DFT results

Calculations on a neutral V_S center (site 2 of 3) in TiSnS3Se in P3m1 (24-atom simulation cell) with PBE0 (remark: doubtful: the moment doesn't fit the electron count, so bands are partly filled on this k-mesh) yield a theoretical largest spacing between adjacent energy levels near the Fermi level of 0.518 eV, a theoretical HOMO-LUMO gap of 0.000 eV, a M_tot per cell of 1.5 μ_B and a largest local magnetic moment (spin contribution) of 0.507 μ_B. Calculations on a Sb_Zr center in HfZrO4 (HZO) in C2/m (25% Sb-doped) with HSE06@PBE yield a theoretical largest spacing between adjacent energy levels near the Fermi level of 3.076 eV, a theoretical HOMO-LUMO gap of 0.879 eV, a M_tot per cell of 0.982 μ_B and a largest local magnetic moment (spin contribution) of 0.223 μ_B.